Computed values

Task: estimate the PBEsol result for a LiAgTe(110) slab (F4̄3m) (6.9 Å thick layer).
Answer: VBM depth below vacuum 4.3 eV

Task: estimate the PBE result for Ba₂Mg₃Hf₂Co₂ (P2/m).
Answer: mean density of states in a window of roughly ±0.4 eV centred on EF 0.831 states/eV per atom

Task: estimate the PET-OMat-S (machine-learned potential) result for a nanosheet of ordered TaTe₁.₅S₀.₅ (remark: doubtful: the cell and its end members may not have kept one structure).
Answer: alloy formation energy referenced to the corresponding TaS₂ and TaTe₂ sheets -7.761 meV atom⁻¹

Q: What does PBEsol give for Ag₃InS₂ (Ibam)?
A: The calculated band gap Eg is 0.4 eV.